formula; case; theory; ⟨d(O–Si)⟩ (defect O, 2 neighbors, 64-site cell, 1 k-point) [angstrom]
c-silicon; substitutional tellurium dopant adjacent to the oxygen interstitial (Te_Si–O_i), net charge +2, C1 with pseudo-Cs symmetry; RPBE at r2SCAN's lattice; 1.636